Simulation summary

Task: estimate the TASK result for Al replacing Si near the interface of SiO₂ on the polar Al₀.₂₅Ga₀.₇₅N surfaces (3.8 Å into amorphous SiO₂ from interface 2 (N face, (0001̄), of Al₀.₂₅Ga₀.₇₅N), site bonded to 4 O) (remark: one site in one model; one charge is only metastable; the same calculation in HSE06 missed its lab check).
Answer: transition level above valence band of Al0.25Ga0.75N (0/-1) -0.05 eV

Q: What does HSE give for an interfacial N dangling bond backed by three Ga, with Cl added, in Si₃N₄ on the polar faces of Al₀.₂₅Ga₀.₇₅N (1.0 Å deep in Al₀.₂₅Ga₀.₇₅N, interface 2, N-face (0001̄) Al₀.₂₅Ga₀.₇₅N/Si₃N₄) (remark: one site in one model; a metastable level; a lower structure may be missing; the passivant doesn't stay bonded at the defect; the defect moves or rebonds away from this site; this method missed its lab check)?
A: The transition level above valence band of Al0.25Ga0.75N (-1/-2) is 1.73 eV.

Q: What does TASK give for an N vacancy near the interface of Al2O3 on Al0.25Ga0.75N(0001) (3.5 Å into the Al0.25Ga0.75N from interface 2, the N face, (000-1), of Al0.25Ga0.75N against Al2O3, at a site bonded to 4 Ga) (remark: one site in one model; not converged with the cell's size; the same calculation in HSE06 missed its lab check)?
A: The transition level above valence band of Al0.25Ga0.75N (+3/+1) is 0.46 eV.